With MACE-MPA-0 (machine-learned potential), we obtain for ZnPd3Li2 (P4/mmm) a lowest zone-center optical phonon frequency (negative if imaginary) of 79.32 cm⁻¹.

Calculations on ZnTiTeO6 (P312) with DFT-r2SCAN yield a lowest zone-center optical phonon frequency (negative if imaginary) of 69.28 cm⁻¹, a mean high-frequency relative permittivity of 4.710, a polarization-averaged long-wavelength refractive index of 2.170 and an extraordinary minus ordinary refractive index of -0.325.

Calculations on In2GaAlSb4 (Pmm2) with PET-MAD-S 1.6 (machine-learned potential) yield a lowest zone-center optical phonon frequency (negative if imaginary) of 40.27 cm⁻¹, a lattice thermal conductivity (κxx + κyy + κzz)/3 at room temperature of 11.39 W m-1 K-1 and a direction-averaged lattice contribution to the thermal conductivity at room temperature with every element isotopically pure of 11.48 W m-1 K-1.

Calculations on VZrSb (I4/mmm) with DFT-HSE06 yield a lowest zone-center optical phonon frequency (negative if imaginary) of 94.25 cm⁻¹.

Calculations on Sn5SrTe6 (C2/m) with DFT-r2SCAN yield a lowest zone-center optical phonon frequency (negative if imaginary) of -38.95 cm⁻¹.

With DFT-PBEsol, we obtain for MgMn4Nb (F-43m) a lowest zone-center optical phonon frequency (negative if imaginary) of 156.8 cm⁻¹.

With SevenNet-l3i5 (machine-learned potential), we obtain for GeTl2Se2O8 (R-3m) a lowest zone-center optical phonon frequency (negative if imaginary) of -94.72 cm⁻¹.

With DFT-PBEsol, we obtain for B4N2PAs (P3m1) a lowest zone-center optical phonon frequency (negative if imaginary) of 145.3 cm⁻¹.